DFT results

DFT (r2SCAN) gives LiS3Ta (R3c, no. 161) a volume of 19.1 Å³/atom.